First-principles data

| Formula | Functional | Shortest C–Ru bond length between adsorbate and surface [angstrom] | Shortest O–Ru bond length between adsorbate and surface [angstrom] | Maximum C-C bond length within the adsorbate [angstrom] | Length of the C–O bond in the adsorbed state [angstrom] |
|---|---|---|---|---|---|
| cyclo[C(CH(CH)(CH2))CCHC(CH3)(O)CCH] adsorbed on Ru(10-15) | rev-vdW-DF2 | 2.05 | 2.05 | 1.56 | 1.45 |